When RbCrI3 (space group C2/c) is calculated with r2SCAN+rVV10, the calculated density is 4.55 g cm⁻³, the formation energy ΔE_cp relative to the most competing phases is 5 meV per atom and the E_coh per atom is 2.82 eV per atom. When As1 C1 Ti2 (space group P63/mmc, No. 194) is calculated with DFT-r2SCAN, the calculated density is 5.72 g cm⁻³, the formation energy ΔE_cp relative to the most competing phases is 14 meV per atom, the E_coh per atom is 5.97 eV per atom and the DOS(E_F) is 0.64 per eV per atom. When Rb1 S2 Y1 (space group R-3m, No. 166) is calculated with r2SCAN+rVV10, the calculated density is 3.67 g cm⁻³, the formation energy ΔE_cp relative to the most competing phases is -205 meV per atom and the E_coh per atom is 5.01 eV per atom. We ran r2SCAN+U on Co3 Mn7 O16 (space group Pm, No. 6) and found that its calculated density is 5.10 g cm⁻³ and its formation energy ΔE_cp relative to the most competing phases is 14 meV per atom. We ran r2SCAN+rVV10 on Yb2InBr5 (space group I4/mcm) and found that its calculated density is 6.31 g cm⁻³, its formation energy ΔE_cp relative to the most competing phases is 64 meV per atom and its E_coh per atom is 3.61 eV per atom. We ran r2SCAN+rVV10 on chromium(III) arsenite (space group Pnma, No. 62) and found that its calculated density is 5.58 g cm⁻³, its formation energy ΔE_cp relative to the most competing phases is 130 meV per atom and its E_coh per atom is 4.84 eV per atom. When Br1 Cl2 La1 Y1 (space group C2/m, No. 12) is calculated with DFT-r2SCAN, the calculated density is 4.08 g cm⁻³, the formation energy ΔE_cp relative to the most competing phases is 63 meV per atom and the E_coh per atom is 4.44 eV per atom. In experiments on BeSO4 (I-4), the density is 2.443 g/cm³ (tetragonal). We ran DFT-r2SCAN on α-beryllium sulfate and found that its calculated density is 2.50 g cm⁻³, its formation energy ΔE_cp relative to the most competing phases is -185 meV per atom and its E_coh per atom is 5.00 eV per atom.